Simulation summary

Task: estimate the DFT-r2SCAN result for Rh2InSn (space group I4/mmm).
Answer: worst-axis resistivity scaling figure of merit ρ0 × λ 16.1 ×10⁻¹⁶ Ω m²

Q: What does DFT-r2SCAN give for Ca4InGa intermetallic (space group No. 15)?
A: The worst-axis resistivity scaling figure of merit ρ0 × λ is 97.4 ×10⁻¹⁶ Ω m² and the degree of transport spin polarisation is -9 %.

Q: What does DFT-r2SCAN give for La2RuPd intermetallic (space group No. 123)?
A: The worst-axis resistivity scaling figure of merit ρ0 × λ is 31.4 ×10⁻¹⁶ Ω m².

Task: estimate the r²SCAN+rVV10 result for CaBi intermetallic (space group No. 194).
Answer: worst-axis resistivity scaling figure of merit ρ0 × λ 94.6 ×10⁻¹⁶ Ω m²